Simulation summary

With r2SCAN meta-GGA, we obtain for CaMgAuIn (Cmc21) a ρ × λ (worst axis) of 24.5 ×10⁻¹⁶ Ω m².